Q: What does r2SCANh give for Ca7HgMo8O32 [I-4]?
A: The volume is 12.9 Å³/atom.

Q: What does HSE06+D3 give for Zn₂TaN₃ [Cmc2₁]?
A: The volume is 12.3 Å³/atom.

Task: estimate the PBE0 result for Ca₆TiO₈ [Fm3̄m].
Answer: volume 13.9 Å³/atom

Task: estimate the HSE06+D3 result for N₃S₃F₃ [R3̄].
Answer: volume 15.5 Å³/atom

Q: What does r²SCAN give for SrCoSi [P4/nmm]?
A: The volume is 22.9 Å³/atom.

Task: estimate the r2SCAN+U+rVV10 result for ZrMoO₄ [P2/c].
Answer: volume 12.0 Å³/atom

Task: estimate the r2SCAN+rVV10 result for Ge₃Te₂S [P3̄m1].
Answer: volume 23.8 Å³/atom

Q: What does r²SCAN give for CdZr(AsO4)2 [C2/m]?
A: The volume is 14.0 Å³/atom.